Crystal; System; Functional; Remark; d(Si–Cl) at the TS (bond cleaved) [angstrom]; Lower bound on the imaginary frequency of the transition state [cm-1]
TiN(100) surface without adsorbates; reaction SiH2Cl2 → SiH2Cl* + Cl* (dissociative adsorption), surface cell area 1.16 nm²; r2SCAN+rVV10; its electronic state is in doubt; 3.91; 60